Calculated properties

We ran HSE06+D3 on wurtzite-stannite Cu2CdGeS4 (Pmn21) and found that its magnetization M is 0.0 μB per atom. We ran r2SCAN+rVV10 on ReLiO2F4 (P-42_1m, no. 113) and found that its magnetization M is 0.0 μB per atom. When Ga4CdSb4S (I-4, no. 82) is calculated with r²SCAN, the magnetization M is 0.0 μB per atom. We ran r²SCAN on In2CuSe3I (Cm, no. 8) and found that its magnetization M is 0.0 μB per atom. When Zr7Ag32SiSe32 (I-42m, no. 121) is calculated with HSEsol, the magnetization M is 0.0 μB per atom. When cobalt phosphosulfide (CoPS) (P2_13, no. 198) is calculated with r2SCAN+rVV10, the magnetization M is 0.0 μB per atom. We ran revTPSS on InPt (P6_3/mmc, no. 194) and found that its magnetization M is 0.0 μB per atom. We ran r2SCAN+U on Fe4La2SrBa5O15 (Cc, no. 9) (remark: the magnetic order is undecided) and found that its magnetization M is 0.4 μB per atom. We ran r²SCAN on Ni8La15O32 (Cm, no. 8) (remark: the magnetic order is undecided) and found that its magnetization M is 0.2 μB per atom. When CuB31N32 (Imm2, no. 44) is calculated with r2SCAN+rVV10, the magnetization M is 0.0 μB per atom. When Pb2NaIO6 (P2_1/c, no. 14) is calculated with r2SCAN+rVV10, the magnetization M is 0.0 μB per atom. We ran r²SCAN on Cs3LaF6 (C2/m) and found that its magnetization M is 0.0 μB per atom. When TcW8Sn7O32 (C2, no. 5) is calculated with r²SCAN, the magnetization M is 0.0 μB per atom. We ran r²SCAN on InRu4Zr3 (Im-3m, no. 229) and found that its magnetization M is 0.0 μB per atom. We ran r2SCAN+rVV10 on Sc4CS2 (Cmmm, no. 65) and found that its magnetization M is 0.0 μB per atom. When BaNpO3 (Pm-3m) is calculated with r²SCAN (remark: the magnetic order is undecided), the magnetization M is 0.0 μB per atom. When Ti5CaO11 (Pnma, no. 62) is calculated with HSE, the magnetization M is 0.0 μB per atom. When ruarsite (RuAsS) (P2_1/c, no. 14) is calculated with r2SCAN+rVV10, the magnetization M is 0.0 μB per atom. When SnLiSe2 (Cm, no. 8) is calculated with HSE, the magnetization M is 0.0 μB per atom. When Cd3Rh2Ti3 (P4/mmm, no. 123) is calculated with r²SCAN (remark: the magnetic order is undecided), the magnetization M is 0.0 μB per atom. When Fe7V2 (P-3m1, no. 164) is calculated with r²SCAN, the magnetization M is 1.5 μB per atom. We ran r2SCAN+rVV10 on BaTaO3 (Pm-3m) and found that its magnetization M is 0.0 μB per atom. When CaNiTeO6 (P312) is calculated with r2SCAN+U, the magnetization M is 0.0 μB per atom. When CdRh2Fe (P4/mmm, no. 123) is calculated with r²SCAN, the magnetization M is 1.2 μB per atom. We ran GGA-PBEsol on Sc3Hf5N8 (R-3m) and found that its magnetization M is 0.0 μB per atom. When MnCdI4 (C2/m, no. 12) is calculated with r2SCAN+rVV10 (remark: the magnetic order is undecided), the magnetization M is 0.8 μB per atom. When HfMn7Na32O32 (P1, no. 1) is calculated with r2SCANh, the magnetization M is 0.3 μB per atom. When zirconium nitride fluoride (ZrNF) (Pmmn, no. 59) is calculated with optB86b-vdW, the magnetization M is 0.0 μB per atom. We ran r²SCAN on NbTaHf (P4/nmm, no. 129) and found that its magnetization M is 0.0 μB per atom. When matlockite-type BaClF (P4/nmm) is calculated with r2SCAN+rVV10, the magnetization M is 0.0 μB per atom. When Sn7TiO16 (R-3, no. 148) is calculated with r2SCANh, the magnetization M is 0.0 μB per atom. We ran r²SCAN on SnZnCuAgTe4 (I-4, no. 82) and found that its magnetization M is 0.0 μB per atom.